When WNaCsBr6 (#163) is calculated with r2SCAN+U+rVV10, the abs(m_spin) on W (SOC) is 1.36 μ_B and the net spin magnetisation including spin-orbit coupling is 1.94 μB per formula unit.

We ran r2SCAN+rVV10 on C26H18N8O6 (#2) and found that its energy above hull (E_hull) is 308 meV/atom, its cohesive energy E_c is 5.25 eV per atom and its mass density is 1.63 g/cm^3.

We ran r2SCAN+rVV10 on Np3TlCs3Se8 (#166) and found that its formation energy per atom is -1.48 eV per atom.

We ran r2SCAN meta-GGA on Ga3PtY4 (#44) and found that its shear modulus is 40.9 GPa, its Young's modulus E is 105 GPa, its lateral contraction ratio ν is 0.28, its mass density is 6.73 g/cm^3, its inverse volume compressibility is 79.5 GPa and its elastic anisotropy (universal index) is 0.64.

We ran HSE06 hybrid DFT on Fe3Mn3BaO11 (#63) and found that its calculated minimum vertical gap between the valence and conduction bands is 2.09 eV.

When Zn5CoSc6 (#65) is calculated with r2SCAN meta-GGA, the bulk resistivity times mean free path along the axis where the product is largest is 28.2 ×10⁻¹⁶ Ω m².

When LiNbO3-type magnesium titanate is calculated with r2SCAN meta-GGA, the elastic stiffness constant C11 is 333 GPa, the elastic stiffness constant C12 is 129 GPa, the elastic stiffness constant C13 is 97.0 GPa, the elastic stiffness constant C33 is 280 GPa, the elastic stiffness constant C44 is 77.6 GPa and the elastic stiffness constant C14 is 21.5 GPa.

We ran r2SCAN meta-GGA on InAu4PdSr (#119) and found that its ε_2^inter(3 eV) is 9.0 and its ε_2^inter(5 eV) is 5.3.

We ran r2SCAN meta-GGA on LaY2Al3 (P4/mmm) (remark: metallic, and in good metals electrons carry most of the heat) and found that its K/μ is 1.68, its compressional wave velocity is 4.92 km s⁻¹, its sound velocity v_T (shear mode) is 2.83 km s⁻¹, its v_m is 3.14 km s⁻¹, its T_Debye is 321 K and its minimal lattice thermal conductivity (k_min) is 0.69 W m-1 K-1.

When MoVTi2 (#225) is calculated with r2SCAN meta-GGA, the R(450 nm) is 52 %, the R(550 nm) is 52 %, the R(633 nm) is 53 % and the R(650 nm) is 53 %.

We ran r2SCAN meta-GGA on Sc4MgIr2Zn (R-3m) and found that its mean Bader charge on scandium atoms is 1.51 e, its mean Bader charge on magnesium atoms is 1.38 e, its mean Bader charge on iridium atoms is -3.28 e and its mean Bader charge on zinc atoms is -0.84 e.

We ran r2SCAN meta-GGA on La2NiAl10 (I4/mmm) and found that its number of 5d electrons per lanthanum atom in filled states is 2.3, its occupied La 5d band center relative to the Fermi level is -2.70 eV, its number of 4f electrons per lanthanum atom in filled states is 0.2, its occupied La 4f band center relative to the Fermi level is -1.50 eV, its number of 3d electrons per nickel atom in filled states is 8.9 and its occupied Ni 3d band center relative to the Fermi level is -2.58 eV.

When InCuRbBr6 (#1) is calculated with HSE06 hybrid DFT, the maximum absolute local magnetic moment on Cu (atomic-sphere integration) is 0.57 μ_B.

We ran r2SCAN meta-GGA on Ba3Al2F12 (Pnnm) and found that its K/μ is 1.94, its compressional wave velocity is 4.79 km s⁻¹, its sound velocity v_T (shear mode) is 2.65 km s⁻¹, its v_m is 2.95 km s⁻¹, its T_Debye is 364 K and its minimal lattice thermal conductivity (k_min) is 0.96 W m-1 K-1.

We ran r2SCAN meta-GGA on NaScS2O8 (#12) and found that its formation energy per atom is -2.17 eV per atom.

When Pt(SO4)2 (C2/m) is calculated with r2SCAN+rVV10, the elastic stiffness constant C11 is 24.2 GPa, the elastic stiffness constant C12 is 14.8 GPa, the elastic stiffness constant C13 is 11.9 GPa, the elastic stiffness constant C22 is 20.1 GPa, the elastic stiffness constant C23 is 18.2 GPa and the elastic stiffness constant C33 is 127 GPa.

When MgCdS2 (I41/amd) is calculated with r2SCAN shifted to the HSE06 gap, the real part of the refractive index at 589 nm with the electric field perpendicular to c is 2.62 and the real part of the refractive index for E ∥ c at 589 nm is 2.54.

We ran r2SCAN+rVV10 on CsSrBr3 (Pnma) and found that its number of 5p electrons per cesium atom in filled states is 6.0, its Cs 5p-band center vs. VBM (occupied states) is -6.18 eV, its number of 4p electrons per bromine atom in filled states is 5.8 and its Br 4p-band center vs. VBM (occupied states) is -0.68 eV.

We ran r2SCAN meta-GGA on Na2Cm2Ti3O10 (I4/mmm) and found that its formation energy per atom is -3.18 eV per atom.

We ran r2SCAN meta-GGA on Ag7O11N (#42) and found that its unscreened Drude ħω_p is 2.28 eV, its smallest principal Drude plasma energy ħω_p is 2.10 eV, its lowest plasmon energy is 4.84 eV, its width of the transparent window on the high-energy side of the plasmon is 0.00 eV, its solar energy absorption of an opaque layer is 62 % and its T_vis of a 10 nm film is 37 %.

We ran r2SCAN meta-GGA on SnZnAg (#12) and found that its intraband plasma frequency is 7.02 eV, its v_F,rms is 11.7 ×10⁵ m/s, its interconnect figure of merit ρλ is 12.3 ×10⁻¹⁶ Ω m², its min. plasma freq. is 5.83 eV, its highest plasma frequency ω_p in any direction is 7.98 eV and its resistivity–mean free path product along the best axis is 9.90 ×10⁻¹⁶ Ω m².

We ran r2SCAN+U on SnNpCl6 (#148) and found that its number of 3p electrons per chlorine atom in filled states is 5.3 and its Cl 3p-band center vs. VBM (occupied states) is -2.33 eV.

When O1-NiO2 (P-3m1) is calculated with r2SCAN + spin-orbit coupling, the spin-orbit-induced spin splitting in the valence band is 0.00 meV, the spin-splitting coefficient α_VB is 0.00 eV Å, the spin splitting of the conduction band is 0.00 meV and the conduction-band spin-splitting coefficient α is 0.00 eV Å.

We ran r2SCAN meta-GGA on In3Nb4Zr2C3 (#15) and found that its nearest-neighbour Nb–C distance is 2.19 Å, its nearest-neighbour Zr–C distance is 2.30 Å and its nearest-neighbour Nb–In distance is 3.06 Å.